Calculated properties

| formula | symmetry | system | theory | remark | result |
|---|---|---|---|---|---|
| cubic hafnium monocarbide (HfC) | Fm-3m, #225 | Re interstitial (Re_{i}) | optB86b-vdW on r2SCAN geometries | not checked against measurements | solution energy (against bulk Re) 10.01 eV |
| an extra Ti atom in amorphous SiOₓ with x = 1.5 | - | charge 0, mean over cells' lowest sites | DD-PBE0 on r2SCAN geometries | not checked against measurements; the glass is a bond-switching model; the glass settled further in some cells | solution energy (against a free Ti atom) -2.24 eV |
| TiSi2 | Cmcm | Pt on Ti's site | optB86b-vdW on r2SCAN geometries | not checked against measurements | solution energy (against bulk Pt and bulk Ti) 2.62 eV |
| orthorhombic dinickel silicide (Ni2Si) | Pnma, #62 | Li replacing Ni (LiNi), lowest of the nonequivalent sites, elemental-reference or zero-vacancy-energy bounds for the rich limits, equilibrium with other compounds disregarded | RPBE on r2SCAN geometries | not checked against measurements | solution energy (Ni-rich, Li from bulk Li) 0.35 eV; solution energy (Si-rich, Li from bulk Li) -0.42 eV |
| cubic zirconium monocarbide (ZrC) | Fm-3m, #225 | Ge interstitial (Ge_{i}) | optB86b-vdW on r2SCAN geometries | not checked against measurements; it pushes an atom of C off its site | solution energy (against bulk Ge) 5.56 eV |
| hexagonal zirconium boride (ZrB2) | P6/mmm, #191 | O at a vacancy trap on the Zr sublattice, relative to the defect-free crystal, O adjacent to 2 B, H2O as O source and H2 as by-product, pure Zr as reservoir for the removed Zr | RPBE on rescaled r2SCAN geometries | not checked against measurements | solution energy (without zero-point energy) 7.35 eV; solution energy (with zero-point energy from r2SCAN) 7.15 eV |
| hexagonal niobium mononitride (NbN) | P-6m2, #187 | Os replacing Nb (OsNb) | RPBE on r2SCAN geometries | not checked against measurements | solution energy (against bulk Os and bulk Nb) 4.36 eV |
| cubic Mo3Al | Pm-3n, #223 | P at a vacancy trap on the Mo sublattice, P coordinated by 11 Mo and 1 Al, one Al displaced from its site onto the Mo sublattice, vacancy formation energy included, P referenced to P2 gas and removed Mo to elemental Mo | r2SCAN+rVV10 on rescaled r2SCAN geometries | not checked against measurements | solution energy (without zero-point energy) -0.31 eV; solution energy (with zero-point energy from r2SCAN) -0.29 eV |
| hexagonal molybdenum monophosphide (MoP) | P-6m2, #187 | Sn replacing Mo (SnMo), element-rich limits at μi = μi(pure element) or where a vacancy formation energy reaches zero, other compounds neglected | RPBE on r2SCAN geometries | not checked against measurements | solution energy (Mo-rich, Sn from bulk Sn) 4.78 eV; solution energy (P-rich, Sn from bulk Sn) 3.53 eV |
| hexagonal molybdenum monocarbide (MoC) | P-6m2, #187 | Rh replacing Mo (RhMo), element-rich limits at μi = μi(pure element) or where a vacancy formation energy reaches zero, other compounds neglected | r2SCAN | not checked against measurements | solution energy (Mo-rich, Rh from bulk Rh) 1.81 eV; solution energy (C-rich, Rh from bulk Rh) 1.39 eV |
| gallium interstitial in amorphous Zn2SiO4 | - | net charge +1, Fermi energy at midgap, cell average over ground-state sites | DD-PBE0 on r2SCAN geometries | not checked against measurements; a learned potential made the glass | solution energy (against a free Ga atom) -3.74 eV |
| cubic hafnium mononitride (HfN) | Fm-3m, #225 | Be replacing N (BeN), element-rich limits at μi = μi(pure element) or where a vacancy formation energy reaches zero, other compounds neglected | optB86b-vdW on r2SCAN geometries | not checked against measurements | solution energy (Hf-rich, Be from bulk Be) 1.17 eV; solution energy (N-rich, Be from bulk Be) 2.83 eV |
| extra magnesium atom in H-free silicon oxycarbide glass containing 9% C | - | q = 0, average of the lowest-energy sites of the cells | DD-PBE0 on r2SCAN geometries | not checked against measurements; the glass is a bond-switching model | solution energy (against a free Mg atom) -1.91 eV |
| Mo3Si | Pm-3n | Y on Si's site, rich limits set by the pure elements or spontaneous vacancies, ignoring other compounds | PBEsol on r2SCAN geometries | not checked against measurements | solution energy (Mo-rich, Y from bulk Y) 3.00 eV; solution energy (Si-rich, Y from bulk Y) 4.48 eV |
| trigonal niobium subnitride (Nb2N) | P-31m, #162 | O interstitial (O_{i}), ground-state configuration, O adjacent to 6 Nb and 2 N, for H2O reacting to give dissolved O and free H2 | r2SCAN | not checked against measurements | solution energy (without zero-point energy) -0.20 eV; solution energy (with zero-point energy) -0.43 eV |
| an extra Zn atom in amorphous La2O3 | - | charge 0, mean over cells' lowest sites | DD-PBE0 on r2SCAN geometries | not checked against measurements; a learned potential made the glass; charge or spin leaves the guest in some cells; the glass settled further in some cells | solution energy (against a free Zn atom) 0.16 eV |
| orthorhombic molybdenum mononitride (MoN) | Pnma, #62 | Ta interstitial (Ta_{i}) | optB86b-vdW on r2SCAN geometries | not checked against measurements; the perfect host can distort, which makes this less sure; it pushes an atom of Mo off its site | solution energy (against bulk Ta) 6.96 eV |
| orthorhombic nickel monosilicide (NiSi) | Pnma, #62 | Br at a vacancy trap on the Si sublattice, Br neighbouring 6 Ni and 2 Si, vacancy creation included, Br from HBr precursor giving off H2, Si removed to its elemental phase | RPBE on rescaled r2SCAN geometries | not checked against measurements | solution energy (without zero-point energy) 3.79 eV; solution energy (with zero-point energy from r2SCAN) 3.80 eV |
| tetragonal Ta4N5 | I4/m, #87 | Bi replacing N (BiN), lowest of the nonequivalent sites, elemental-reference or zero-vacancy-energy bounds for the rich limits, equilibrium with other compounds disregarded | RPBE on r2SCAN geometries | not checked against measurements | solution energy (Ta-rich, Bi from bulk Bi) 6.68 eV; solution energy (N-rich, Bi from bulk Bi) 8.10 eV |
| cubic ruthenium monoaluminide (RuAl) | Pm-3m, #221 | Ir replacing Al (IrAl) | r2SCAN | not checked against measurements | solution energy (against bulk Ir and bulk Al) 2.06 eV |
| trigonal tantalum heminitride (Ta2N) | P-31m, #162 | Ge replacing Ta (GeTa) | PBEsol on r2SCAN geometries | not checked against measurements | solution energy (against bulk Ge and bulk Ta) 3.17 eV |
| W2C | No. 162 | Mn incorporated on the C sublattice, lowest of the nonequivalent sites, elemental-reference or zero-vacancy-energy bounds for the rich limits, equilibrium with other compounds disregarded | optB86b-vdW on r2SCAN geometries | not checked against measurements | solution energy (W-rich, Mn from bulk Mn) 3.30 eV; solution energy (C-rich, Mn from bulk Mn) 3.46 eV |
| TiC | Fm-3m | interstitial Be | r2SCAN | not checked against measurements | solution energy (against bulk Be) 2.37 eV |
| ZrSiO4 in the amorphous state | - | one H2O molecule, most stable site in a single supercell, center 2.35 Å from the nearest unperturbed host atom, shortest guest–host distance d(H–O) = 1.55 Å | PBE0-D3(BJ) on r2SCAN+rVV10 geometries | not checked against measurements; a learned potential made the glass; for the intact gas, which may also react with the glass | solution energy (from the free gas, negative if bound) -1.29 eV |